{"compound": "geminal-silanol-terminated α-quartz SiO₂(0001) (9.7 OH nm⁻²)", "system": "etch step (*O)2Si(OH)2 + H2O(g) → (*O)Si(OH)3 + *OH (H2O breaking the Si-O back bond, with a neighbouring group of the surface as the proton's relay), A_cell = 1.44 nm²", "method": "transition-state theory on HSE06-D3(BJ)//r2SCAN+rVV10", "remark": "r2SCAN+rVV10 missed its lab check on barriers; a higher saddle may lie on the way", "log10 of the rate of crossing the barrier in s⁻¹ (from the gas at 1 Torr, per free site, 25 °C)": -24.3, "log10 of the rate of crossing the barrier in s⁻¹ (from the gas at 1 Torr, per free site, 250 °C)": -13.3, "log10 of the rate of crossing the barrier in s⁻¹ (from the gas at 1 Torr, per free site, 600 °C)": -7.4, "log10 of the rate constant of crossing the barrier in s⁻¹ (from the adsorbed state, 25 °C)": -21.9, "log10 of the rate constant of crossing the barrier in s⁻¹ (from the adsorbed state, 250 °C)": -7.6, "log10 of the rate constant of crossing the barrier in s⁻¹ (from the adsorbed state, 600 °C)": -0.1}
{"compound": "Si(111), with one Cl on each top Si atom", "system": "etch step Cl2(g) → Cl (held as an anion, near the surface but with no covalent bond to it) + Cl (on its neighbour Si and the site's own Si), with the surface's Si-Si (the named bond) parted (the first reaction of Cl2 near the Si-Si back bond of (*Si)2SiCl2; once the site has reacted with 1 Cl2), 1.15 nm² cell", "method": "transition-state theory on RPBE//r2SCAN+rVV10", "remark": "r2SCAN+rVV10 missed its lab check on barriers; an adsorbed atom starts beneath the surface; another bond may react more easily; includes the strain of a crowded layer", "log10 of the rate of crossing the barrier in s⁻¹ (from the gas at 1 Torr, per free site, 25 °C)": -28.9, "log10 of the rate of crossing the barrier in s⁻¹ (from the gas at 1 Torr, per free site, 250 °C)": -15.3, "log10 of the rate of crossing the barrier in s⁻¹ (from the gas at 1 Torr, per free site, 600 °C)": -8.0}
{"compound": "β-Si₃N₄(0001) with a mixed termination of 6.0 NH₂ nm⁻² and 6.0 NH nm⁻²", "system": "etch step (*N)2(*NH)Si(OH) + H2O(g) → (*N)2Si(OH)2···*NH2 (H2O adding across the Si-N back bond (to *NH)), A_cell = 1.50 nm²", "method": "transition-state theory on HSE06-D3(BJ)//r2SCAN+rVV10 with a CCSD(T) cluster correction", "remark": "r2SCAN+rVV10 missed its lab check on barriers", "log10 of the rate of crossing the barrier in s⁻¹ (from the gas at 1 Torr, per free site, 25 °C)": -27.1, "log10 of the rate of crossing the barrier in s⁻¹ (from the gas at 1 Torr, per free site, 250 °C)": -14.7, "log10 of the rate of crossing the barrier in s⁻¹ (from the gas at 1 Torr, per free site, 600 °C)": -8.0, "log10 of the rate constant of crossing the barrier in s⁻¹ (from the adsorbed state, 25 °C)": -24.9, "log10 of the rate constant of crossing the barrier in s⁻¹ (from the adsorbed state, 250 °C)": -9.2, "log10 of the rate constant of crossing the barrier in s⁻¹ (from the adsorbed state, 600 °C)": -0.9}
{"compound": "clean germanium (001) surface with a 2×1 reconstruction", "system": "reaction SiH2Cl2(g) → SiHCl2* + H* (dissociative adsorption) at neighbouring atoms of two dimers in one row (bare Ge and bare Ge), in-plane supercell area 2.56 nm²", "method": "transition-state theory on rev-vdW-DF2//r2SCAN+rVV10", "remark": "r2SCAN+rVV10 missed its lab check on barriers", "log10 of the rate of crossing the barrier in s⁻¹ (from the gas at 1 Torr, per free site, 300 °C)": 0.3, "log10 of the rate of crossing the barrier in s⁻¹ (from the gas at 1 Torr, per free site, 400 °C)": 0.4, "log10 of the rate of crossing the barrier in s⁻¹ (from the gas at 1 Torr, per free site, 500 °C)": 0.5, "log10 of the rate constant of crossing the barrier in s⁻¹ (from the adsorbed state, 300 °C)": 8.2, "log10 of the rate constant of crossing the barrier in s⁻¹ (from the adsorbed state, 400 °C)": 8.7, "log10 of the rate constant of crossing the barrier in s⁻¹ (from the adsorbed state, 500 °C)": 9.2}